Calculated properties

formula & case & method & remark & spin population summed over all Cd atoms [electrons] & spin population summed over all F atoms [electrons] & spin population summed over all Ga atoms [electrons] & spin population summed over all N atoms [electrons] \\
\hline
wurtzite gallium(III) nitride & Cd-on-Ga substitution paired with a F-on-N substitution (Cd_Ga–F_N), charge 0, spin 1/2, about C1 symmetry & DFT-HSE06 & this charge is never the stable one & 0.11 & 0.12 & 0.41 & 0.36 \\